Calculated properties

Calculations on a surface Ru atom (bonded to 9 Ru, and to O of the adsorbate; level with the adsorbate-free surface's top heavy atom; one of 2 alike) beside intact adsorbed HCHO on bare Ru(0001) surface (coverage 0.99 per nm²) with r²SCAN+rVV10 yield a lower end of the Ru–Ru bond-length range of 2.59 Å, a maximum Ru–Ru bond length of 2.76 Å and a surface–adsorbate Ru–O bond length of 2.12 Å. With r²SCAN ΔSCF on HSE06 geometries, we obtain for the mean line of the regular Ga atoms inside the GaN in a stack of Al0.25Ga0.75N coherently grown on (0001)-oriented GaN (remark: one small model of the interface; the alloy is an ordered stand-in) a Ga 2p XPS chemical shift relative to the free GaCl3 molecule (solid referred to the valence band edge of GaN, molecule to the vacuum level) of -10.56 eV. Calculations on the Σ9(5 5 11)/(1 1 13)[1-10] asymmetric tilt grain boundary of fcc aluminum with DFT-r2SCAN (remark: may depend on the cell's size) yield a radius of the largest interstitial hole, to the nearest nucleus of 2.20 Å. Calculations on P21/c Hf0.25Zr0.75O2 with 3.12% of the cations replaced by Ge (stress-free, one quasi-random Zr24Hf7GeO64 cell) with DFT (LDA) (remark: not checked against measurements) yield an average ion-clamped dielectric constant ε_∞ of 5.21. Calculations on HfCl4 adsorbed on a full inhibitor layer of (dimethylamino)trimethylsilane (bound by SiMe3(NMe2) + H* → SiC3H9* + C2H7N; 2.5 per nm²), less one molecule per cell, on amorphous HfO2 with 6.7 OH/nm² (1.19 nm² cell) with transition-state theory on HSE06-D3(BJ)//r²SCAN+rVV10 (remark: not checked against measurements; one patch of a glass that a learned potential made; with estimated vibrations) yield an Arrhenius desorption activation energy of the intact molecule at 250 °C of 2.70 eV, a log10 of the molecular desorption rate constant in s⁻¹ at 150 °C of -14.0, a log10 of the molecular desorption rate constant in s⁻¹ at 250 °C of -7.8 and a log10 of the molecular desorption rate constant in s⁻¹ at 350 °C of -3.6. Calculations on a single gas-phase pair of neutral H and Rh atoms (lowest electronic state found, spin-unrestricted) with scalar-relativistic Hartree-Fock (remark: unlike r2SCAN's) yield a twice the total spin projection (2S_z) at 0.05 Å of 2, a twice the total spin projection (2S_z) at 0.07 Å of 2, a twice the total spin projection (2S_z) at 0.1 Å of 2, a twice the total spin projection (2S_z) at 0.125 Å of 2, a twice the total spin projection (2S_z) at 0.15 Å of 2 and a twice the total spin projection (2S_z) at 0.2 Å of 2. With ωB97M-V//ωB97X-D3(BJ), we obtain for the breakup of the gaseous Ga(SiH3)⁺ ion into a singly charged gallium cation and neutral SiH3 (remark: not checked against measurements) a ΔE_diss(0 K) of 0.78 eV. With ωB97M-V//ωB97X-D3(BJ), we obtain for gaseous CrF (name: chromium monofluoride) a proportion of Cr 4s character in the extra electron's orbital in the optimised anion structure of 85 %, an excess-electron orbital weight outside the occupied free-atom shells (relaxed anion) of 12 % and a root-mean-square (RMS) radius of the orbital occupied by the extra electron in the geometry-optimized anion of 2.6 Å. With rev-vdW-DF2, we obtain for the reaction TiNF2* → TiNF* + F* on N/Ti-terminated TiN(100) (remark: this method puts whole depositions too far uphill) an energy change of the surface reaction, each species adsorbed on its own of 1.21 eV. Calculations on dissociation of adsorbed SiClI3 into SiI3* and Cl* on Si-terminated NbSi2(10-12) with harmonic transition-state theory on RPBE//rev-vdW-DF2 (remark: the path may rise further; only an estimate, as no saddle converged; the reactant is unbound in this method, so this means little) yield a log10(k_f/s⁻¹) at 200 °C of 11.0, a log10(k_f/s⁻¹) at 300 °C of 11.2 and a log10(k_f/s⁻¹) at 400 °C of 11.4. Calculations on C incorporated on the Si sublattice in zinc-blende GeSi (ordered model, neutral, 1e20 defects/cm³) with HSE06 (partly with r²SCAN force constants) + T-matrix and Boltzmann transport (remark: the same calculation in r2SCAN missed its lab check; the real, disordered material conducts heat much less well) yield a lattice thermal conductivity κ_L at room temperature in the mass-only approximation for defect scattering of 126 W/(m·K) and a lattice thermal conductivity at room temperature with defect scattering from force-constant changes only of 94.4 W/(m·K). Calculations on the displacement of 2 H2O from [Hf(OH)2(H2O)6]²⁺(aq) by C2H2O4(aq) to form [Hf(C2O4)(H2O)6]²⁺(aq) (ligand, in any protonation state: oxalate) with DLPNO-CCSD(T)/CBS//B3LYP-D4 plus ωB97M-V/SMD solvation with no outer waters (remark: not checked against measurements, and ωB97M-V/SMD's mean absolute error on binding constants is 8.1 log units) yield a logarithm of the equilibrium constant (log_10 K) at 25 °C of 13.4. With DFT-HSE06, we obtain for an O-vacancy complex with 2 N in place of 2 neighboring O, near the interface between amorphous HfO2 and the amorphous In2O3 beneath it (2.4 Å into the amorphous In2O3 from interface 1) (remark: one site in one model) a net spin polarization N↑ − N↓ in charge state +2 of 0.00 μ_B. Calculations on gaseous MgH⁺ (singlet, cation of: magnesium monohydride) with ωB97X-D3(BJ) yield a Hirshfeld atomic charge of Mg of 1.10 e and a Hirshfeld atomic charge of H of -0.10 e. With r²SCAN+rVV10, we obtain for HfO2 (polar orthorhombic Pca2₁) doped with Ca on 3.12% of the cation sublattice and charge-balanced by vacancies on 1.56% of O sites ((111) film at 0% biaxial strain, one quasi-random Hf31CaO63 cell) a volume per cation of 33.29 Å3, a d_polar, anion average, referenced to fluorite sites of 0.277 Å and a σ_in-plane, mean (+ tensile, − compressive) of 0.2 GPa. With DFT-r2SCAN, we obtain for cubic nickel monoaluminide (NiAl) [#221] (in biaxial tension in (110), equal strains in the plane, free along its normal) a volume strain ε_V at 0.8% in-plane biaxial strain of 1.1 %, a volume strain ε_V at 2% in-plane biaxial strain of 2.7 %, a volume strain ε_V at 4% in-plane biaxial strain of 5.4 %, a volume strain ε_V at 6% in-plane biaxial strain of 8.0 %, a volume strain ε_V at 8% in-plane biaxial strain of 10.4 % and a volume strain ε_V at 10% in-plane biaxial strain of 12.6 %. Calculations on the reaction Al* + F* + NH3(g) → Al(NH2)* + HF(g) at a top Al atom (originally bonded to 5 F) on (01-12) surface of α-AlF3 at its pentacoordinate site (1.92 nm² cell) with ωB97M-V//r²SCAN+rVV10 (remark: not checked against measurements) yield a ligand-uptake reaction energy of 0.44 eV. With r²SCAN+rVV10, we obtain for a 5-atom Au cluster on monolayer 1T-HfS2 (lowest flat-lying form) (remark: the flat form isn't level) a minimum Au–Au distance within the cluster of 2.63 Å, a min. distance to a surface sulfur atom of 2.35 Å, a Bader net charge on the supported cluster (positive = electron-deficient) of 0.28 e, a net spin magnetisation of the cluster by Hirshfeld partitioning of 0.0 μ_B and an E_adh, frozen free-cluster reference (positive = bound) of 2.59 eV. Calculations on wurtzite AlN with In on 33.3% of the cation sites ((0001) film at -2% biaxial strain, one quasi-random Al32In16N48 cell) with r²SCAN+rVV10 yield a volumetric mass density of 5.048 g/cc, an effective polar phonon frequency normal to the c axis of 612 cm^-1 and an effective frequency of polar phonons polarized along c of 575 cm^-1. Calculations on the gas-phase dissociative ionization e⁻ + CHBrI2 → CHBrI⁺ + I + 2 e⁻ with PBE0-D3(BJ)//ωB97X-D3(BJ) yield a 0 K thermochemical limit for the reaction of 9.82 eV. Calculations on layered hexagonal phase of AlN with a scandium cation fraction of 41.7%, constrained to stay flat (clamped to the wurtzite phase's (0001) plane at 0% biaxial strain, one quasi-random Al28Sc20N48 cell) with DFT-PBEsol (remark: not checked against measurements) yield an a-axis length of 3.318 Å and a cell length c of 4.453 Å. With ωB97M-V//ωB97X-D3(BJ), we obtain for the gas-phase dissociation ZnMe(nPr) → Zn(nPr) + CH3 (remark: not checked against measurements) a bond cleavage energy at 0 K of 3.11 eV. With ωB97X-D3(BJ), we obtain for gaseous HfCl3(dmp)⁺ (doublet, cation of: trichloro(3-dimethylaminopropyl)hafnium) a carbon–hafnium–nitrogen angle of 73 °, a minimum bond angle θ(Cl–Hf–Cl) of 103 °, a largest angle subtended at Hf by two Cl atoms of 119 °, a minimum bond angle θ(Cl–Hf–N) of 95 ° and a widest Cl–Hf–N angle of 120 °. Calculations on the reaction H2(g) → H* + H* (dissociative adsorption) at the two atoms of one dimer (bare As and bare As) on clean GaAs(001)-(2×4)β2 (the dimer is a top one, 2.55 nm² cell) with rev-vdW-DF2//r²SCAN+rVV10 (remark: r2SCAN+rVV10 missed its lab check on barriers) yield a ΔE‡ (from the adsorbed state) of 2.44 eV, an E_TS relative to separated reactants of 2.38 eV, a backward reaction barrier of 1.35 eV and an energetic span δE, max(E_j − E_i) with state j after state i of 2.44 eV.